Calculated properties

## titanium lanthanum oxide glass (Ti$_{0.61}$La$_{0.39}$O$_{1.805}$)
r2SCAN+rVV10 results
remark: a learned potential made the glass
harmonic vibrational heat capacity per unit mass at 500 K: 0.559 J/(g K)
harmonic vibrational heat capacity per unit mass at 600 K: 0.577 J/(g K)

## Si$_{0.293}$C$_{0.397}$N$_{0.31}$:H glass (42 at.% H, mass density 2.080 g cm⁻³)
r2SCAN+rVV10 results
remark: a learned potential made the glass
harmonic vibrational heat capacity per unit mass at 500 K: 1.41 J/(g K)
harmonic vibrational heat capacity per unit mass at 600 K: 1.56 J/(g K)

## aluminum silicon calcium oxide glass (Al$_{0.4}$Si$_{0.4}$Ca$_{0.2}$O$_{1.6}$)
r2SCAN+rVV10 results
remark: a learned potential made the glass
harmonic vibrational heat capacity per unit mass at 500 K: 0.956 J/(g K)
harmonic vibrational heat capacity per unit mass at 600 K: 1.01 J/(g K)

## non-crystalline Co-B-Cr (28 at.% B and 20 at.% Cr, balance Co)
DFT (r2SCAN) results
remark: a learned potential made the glass
harmonic vibrational heat capacity per unit mass at 500 K: 0.526 J/(g K)
harmonic vibrational heat capacity per unit mass at 600 K: 0.537 J/(g K)